Simulation summary

[DFT (PBEsol)] interstitial-site C at the 70° asymmetric boundary joining (10 -6 -4 1) and (8 -6 -2 -9) grain surfaces in Ru (hcp), MLIP stability rank 59/94 (rank 1 most stable), solute coverage 0.99 atoms/nm² (remark: not checked against measurements): energy change on moving the solute from its most stable site in bulk Ru to this site (negative if bound) = -0.05 eV